Computed values

At the HSE06 level, HgCdMg<sub>3</sub>SeTe<sub>4</sub> in Cm, #8 shows an average volume per atom of 32.9 Å³/atom. According to PBEsol, ZnCuPdLa in R3m, #160 has an electronic DOS in a window of about ±0.2 eV centered on the Fermi energy of 0.604 states/eV per atom, a ⟨v<sub>F</sub>⟩ of 4.897 10⁵ m/s, a VRH shear modulus G of 31.07 GPa, a Young's modulus (Voigt–Reuss–Hill average) of 82.88 GPa, an elastic modulus C<sub>11</sub> of 141.2 GPa and an elastic modulus C<sub>12</sub> of 66.31 GPa. At the r2SCAN level, ZrS<sub>2</sub> in P2<sub>1</sub>/c, #14 shows a formation energy per atom of -1.77 eV per atom. In experiments on ZrS2 (hexagonal, P-3m1), the formation enthalpy is -577.4 kJ/mol (298 K). At the MACE-MPA-0 (machine-learned potential) level, In<sub>4</sub>NAs<sub>3</sub> in P3m1, #156 (under an applied pressure of 6 GPa) (remark: without LO-TO splitting) shows a highest-frequency Γ mode without LO–TO splitting of 528 cm^-1.